Calculated properties

| Formula | Symmetry | Case | Theory | Remark | Result |
|---|---|---|---|---|---|
| amorphous InGaZnO4 of low density (5.53 g/cm³) | - | O atom (bonded to 2 Ga and 1 Zn; 3.00 Å from the defect) at an O vacancy (charge +2; the missing O was bonded to 2 Ga and 3 Zn; nearest metals Zn at 2.1 Å, Ga at 2.2 Å, Zn at 2.4 Å, Zn at 2.4 Å and Ga at 2.8 Å) | DFT (r2SCAN) | not checked against measurements; a learned potential made the glass; includes a lasting rearrangement of the glass; without the cell's charged background, about 0.2 eV higher per unit of positive charge; with the core hole its sign may differ | initial-state O 1s binding-energy shift (relative to its element's mean in the defect-free film) -0.10 eV; initial-state O 1s binding-energy shift (relative to the same atom without the defect) 0.11 eV |
| reaction PtO(OH)(g) + e⁻ → Pt(OH)(g) + O⁻(g) | - | - | ωB97M-V//ωB97X-D3(BJ) | not checked against measurements; unsure, as CCSD(T) disagrees | thermochemical threshold energy at 0 K 2.64 eV |
| amorphous In-Zn oxide (In:Zn = 1:1) | - | O atom (bonded to 1 In and 3 Zn; 3.14 Å from the defect) at an O vacancy holding two H (charge +2; as one H on metal and a hydroxyl; the missing O was bonded to 4 In; nearest metals In at 1.9 Å, In at 2.2 Å, In at 2.3 Å, In at 2.3 Å and Zn at 3.5 Å) | LAK on r2SCAN geometries | such values missed their lab check; a learned potential made the glass | quadrupole coupling C_Q of ¹⁷O -1.40 MHz |
| the aqueous conversion of C2H7O7P2⁻ (singlet, closed by a hydrogen bond from an acidic OH to another of its oxygens, protonated at alcohol O and phosphoryl O ×3) to C2H7O7P2⁻ (singlet, protonated at alcohol O and phosphoryl O ×3) | - | ligand, in any protonation state: 1-hydroxyethane-1,1-diphosphonate | ωB97M-V/SMD//B3LYP-D4 with 12 explicit outer waters and a learned potential's vibrations | not checked against measurements; unsure by about 10 kJ/mol | standard Gibbs energy change at 25 °C 3.0 kJ/mol |
| substitutional defect I_S in an unsupported 1T-SnS2 sheet one monolayer thick | - | - | rev-vdW-DF2 | a carrier spreads over the cell; a lower bound, as the guest's own compounds aren't counted; not checked against measurements | formation energy when neutral (Sn-rich, with I from solid I) 0.04 eV; formation energy when neutral (S-rich, with I from solid I) 0.60 eV |
| (Y, F)-codoped TiO2 in the α-PbO2 structure (2 Y_Ti + 2 F_O in 8 f.u.) | - | energetically preferred among sampled configurations, mechanically free | DFT (PBEsol) | the same calculation in r2SCAN+rVV10 missed its lab check; the rutile cell is partly reconstructed; the α-PbO2-type cell is partly reconstructed; these methods wrongly put other TiO2 phases below rutile; the α-PbO2-type cell's phonons weren't tested | energy relative to the rutile phase -167.4 meV per formula unit |
| an SnS-type monolayer of SnTe | - | at -2% strain along the armchair axis with the other axis held, relaxed from a polar start | DFT (r2SCAN) | not checked against measurements | valence band maximum relative to the vacuum above -4.186 eV; conduction band minimum relative to the vacuum above -3.247 eV |
| gas-phase dissociative ionization e⁻ + GeEt2Cl2 → GeEtCl2 + C2H5⁺ + 2 e⁻ | - | - | ωB97M-V//ωB97X-D3(BJ) | not checked against measurements | thermochemical threshold energy at 0 K 11.20 eV |
| amorphous In-Ga-Zn oxide (In:Ga:Zn = 5:1:3) | - | O atom (bonded to 2 In and 2 Zn; 3.56 Å from the defect) at an O vacancy holding two H (charge +2; as one H on metal and a hydroxyl; the missing O was bonded to 2 In and 1 Zn; nearest metals In at 2.0 Å, In at 2.1 Å, Zn at 2.3 Å, In at 3.2 Å and Zn at 3.3 Å) | DFT (r2SCAN) | not checked against measurements; a learned potential made the glass; without the cell's charged background, about 0.2 eV higher per unit of positive charge; with the core hole its sign may differ | initial-state O 1s binding-energy shift (relative to its element's mean in the defect-free film) 0.18 eV; initial-state O 1s binding-energy shift (relative to the same atom without the defect) 0.03 eV |
| bixbyite In2O3 | - | chromium at the indium position, In site with 6 O ligands, mean bond length 2.19 Å, net spin moment 2 μB when the charge is +1 and 3 μB when it is 0, metastable geometry at charge 0 | HISS | the host also self-traps holes; such values missed their lab check | vertical emission energy if radiative (hole capture at charge 0) 0.43 eV; vertical photoionization energy (hole release from charge +1) 2.85 eV |
| Cu2O(100) with 5.6 bridging OH per nm² (a model of copper's native oxide) | - | (2,4-dimethylpentadienyl)(ethylcyclopentadienyl)ruthenium adsorbed, 1.43 nm² cell, gas at 10 Pa | transition-state theory on HSE06-D3(BJ)//r2SCAN+rVV10 | not checked against measurements; crowded by its periodic images | log10 of the equilibrium fractional coverage by the intact molecule, ignoring reactions (250 °C) -2.6 |
| a-Ga-Zn-O (cation ratio Ga:Zn = 2:1) | - | O atom (bonded to 3 Ga; 3.09 Å from the defect) at an O vacancy (charge +2; the missing O was bonded to 3 Ga; nearest metals Ga at 2.0 Å, Ga at 2.2 Å, Ga at 2.4 Å, Zn at 3.1 Å and Ga at 3.1 Å) | LAK on r2SCAN geometries | such values missed their lab check; a learned potential made the glass | quadrupole coupling C_Q of ¹⁷O 5.76 MHz |
| amorphous WO3, OH coverage 4.1 nm⁻² (native WOx model) | - | full inhibitor layer of trimethoxy(propyl)silane (bound by Si(nPr)(OMe)3 + H* → SiC5H13O2* + CH4O), surface cell area 1.46 nm², 2.0 molecules nm⁻² | rev-vdW-DF2//r2SCAN+rVV10 | r2SCAN+rVV10 missed its lab check on layers' densities and losses; one patch of a glass that a learned potential made | mean reaction energy per molecule -0.65 eV; reaction energy of putting back the most weakly held molecule -0.56 eV |
| reaction TaF4Cl(g) + e⁻ → TaF3Cl⁺(g) + F⁻(g) + e⁻ | - | - | B2GP-PLYP-D3(BJ)//ωB97X-D3(BJ) | not checked against measurements | thermochemical threshold energy at 0 K 10.00 eV |
| C | Fd-3m | Pt on C's site, charge +2, no free-carrier scattering, 1e20 defects/cm³ | PBEsol (partly with r2SCAN force constants) + T-matrix and Boltzmann transport | the same calculation in r2SCAN missed its lab check on dopants that give free carriers; from a small supercell, whose images affect the defect strongly | mean phonon-defect scattering rate (4 THz) 270 ns⁻¹; mean phonon-defect scattering rate (6 THz) 110 ns⁻¹; mean phonon-defect scattering rate (8 THz) 42 ns⁻¹; mean phonon-defect scattering rate (12 THz) 41 ns⁻¹; mean phonon-defect scattering rate (16 THz) 100 ns⁻¹; mean phonon-defect scattering rate (24 THz) 110 ns⁻¹ |
| antipolar Pbca phase of Hf0.5Zr0.5O2 with Be substituted on 6.25% of the cation sites and 3.12% of the O sites vacant for charge compensation | - | unstressed, disorder represented by a single Hf15Zr15Be2O62 quasirandom cell | r2SCAN+rVV10 | - | effective coordination number of Be 3.0; mean bond length of Be 1.570 Å; effective coordination number of Hf 6.8; mean bond length of Hf 2.130 Å; effective coordination number of Zr 6.5; mean bond length of Zr 2.134 Å |
| indium phosphide InP | - | complex formed by silicon at the indium position and a phosphorus-on-indium antisite, charge +1, Cs symmetry, local vibrational mode: the 3rd highest of 10 found about its light atoms | PBEsol at r2SCAN's lattice | the defect has a further local mode, which wasn't calculated; further local modes may be missing | harmonic wavenumber (64-site cell, one k-point) 388 cm-1 |
| the reaction TiCl* → Ti* + Cl* on Si/Ti-terminated C54-TiSi2(131) (axes a < b < c) | - | - | r2SCAN+rVV10//rev-vdW-DF2 | this method puts whole depositions too far uphill | reaction energy (each species adsorbed separately) 0.68 eV |
| polar orthorhombic (Pca21) ZrO2 with La on 6.25% of the cation sites and compensating vacancies on 1.56% of the O sites | - | film orientation (001), biaxial strain +1%, alloy model: one Zr30La2O63 SQS, domain state: single, tensor axes: 1 = long axis, 3 = P direction from the fluorite reference | DFT (LDA) | not checked against measurements | piezoelectric constant e33 -2.04 C/m²; piezoelectric constant e31 -1.54 C/m²; piezoelectric constant e32 -1.76 C/m²; piezoelectric constant e15 -0.30 C/m²; piezoelectric constant e24 0.66 C/m² |
| single N2 molecule in an interstitial position in amorphous 2:1 In-Ga oxide | - | charge state 0, molecular N2, neither N atom bonded to a metal | DFT (r2SCAN) | a learned potential made the glass | N-N bond length 1.093 Å; highest harmonic wavenumber of the defect's atoms, with the host held 2389 cm-1; mean Bader charge of that N -0.05 e |
| a (111) superlattice of perovskite SrTiO3 and CaHfO3 | - | 1 and 1 cation planes in turn, stress-free, space group Pc, pseudocubic axes a ≤ b ≤ c | r2SCAN+rVV10 | not checked against measurements; the cell is polar, so this may be a frozen ferroelectric's response; omits the quantum motion that keeps real SrTiO3 non-polar | ionic polarization from formal charges 2.5 μC/cm² |
| wurtzite GaN with La on 4.17% of the cation sites | - | stress-free, one quasi-random Ga46La2N48 cell | DFT (LDA) | the same calculation in r2SCAN+rVV10 missed its lab check | optical permittivity perpendicular to c 5.92; optical permittivity along c 6.07 |
| CH3CCHCCH adsorbed on Sc/Si-terminated ScSi(010) (axes c < a < b) | - | - | optB88-vdW//rev-vdW-DF2 | the same calculation in rev-vdW-DF2 missed its lab check | formation energy (against CH4(g) and H2(g)) 5.11 eV |
| tantalum aluminum carbide Ta2AlC | P6_3/mmc, hexagonal | tungsten at the tantalum position | DFT (r2SCAN) | - | magnetic moment of W 0.0 μB; relaxation volume -2.3 Å³; shortest W-C distance 2.14 Å |
| Si32P4O74 supercell representing PSG with Si/P = 8 | - | reaction P-O + HCl → P-Cl + H-O of one molecule with one P-O bond, at a representative 1.56 Å P–O bond, attacked P coordinated by 4 O, leaving O by 1 P and 1 Si, P–O–Si angle 144° | r2SCAN+rVV10 | the glass is a bond-switching model | zero-point correction to the energy of the molecule beside the bond before it reacts (relative to the free gas and the empty glass) 0.06 eV; zero-point correction to the reaction energy (from the free gas and the empty glass) 0.14 eV |
| amorphous indium gallium zinc oxide with an atomic ratio of In:Ga:Zn = 10:1:1 | - | O atom (bonded to 3 In and 1 Ga at 1.95 to 2.22 Å), melt-quench model no. 3, without defects | DFT (r2SCAN) | such values missed their lab check; a learned potential made the glass | quadrupole coupling C_Q of ¹⁷O -3.06 MHz; field-gradient asymmetry η 0.59 |
| CH4 adsorbed on amorphous Si2N2O with 1.7 NH2, 3.4 OH and 3.4 NH per nm² | - | coverage 0.85 per nm², intact | rev-vdW-DF2//r2SCAN+rVV10 | not checked against measurements; one small patch, and a learned potential made the glass; the surface is metastable, as it has a lower form | adsorption energy (negative if bound) -0.18 eV |
| As-substituted 2H-MoSe2 (P63/mmc, 1.56% of Se replaced, N_As = 5.0×10²⁰ cm⁻³) | - | charge-neutral periodic doped supercell of the layered bulk, at the pristine r2SCAN+rVV10 lattice parameters | r2SCAN on r2SCAN+rVV10 geometries | not checked against measurements | change from spin-orbit coupling in the Fermi level's depth in the band (undoped host with as many holes in rigid bands) 0.002 eV |
| aqueous [Ba(C5H7O2)(H2O)7]⁺ | - | distorted tricapped trigonal prismatic, singlet, ligand bound by 2 carbonyl O; ligand, in any protonation state: acetylacetonate | ωB97M-V/SMD//B3LYP-D4 with no outer waters | - | lowest Wiberg bond order from Ba to the ligand's carbonyl O 0.04; highest Wiberg bond order from Ba to the ligand's carbonyl O 0.05; lowest Wiberg bond order from Ba to water 0.03; highest Wiberg bond order from Ba to water 0.04 |
| CuAl2 | I4/mcm | F trapped at a vacancy of Cu, F next to 2 Al, including the vacancy's formation, F taken from HF with release of H2, removed Cu referred to the pure element | r2SCAN+rVV10 on rescaled r2SCAN geometries | not checked against measurements; a site further from the vacancy may bind it more | solution energy (without zero-point energy) 0.84 eV; solution energy (with zero-point energy from r2SCAN) 0.79 eV |
| the second transition state in the aqueous cleavage of the Si-H bond of Si(GeH3)2(OH)-H (a cluster model of SiGe) by HF | - | 3 further explicit waters, etchant at 1 mol/L, associative path; at this point: Si-H breaks and H transfer | B3LYP-D4/C-PCM | - | Si-H distance (bond to the leaving group) 1.762 Å; magnitude of the imaginary frequency 986 cm-1 |
| Ge–H bond-breaking reaction between the OH⁻ anion and the Ge model cluster GeH(GeH3)2-H with water as solvent | - | 2 additional explicit water molecules, 1 M etchant, associative mechanism | ωB97M-V/C-PCM//B3LYP-D4 | this method missed its lab check; no saddle was found, so a constrained structure stands in for it | Gibbs energy of the second transition state relative to the separated reactants (Ge-H breaks, 25 °C) 111.9 kJ/mol |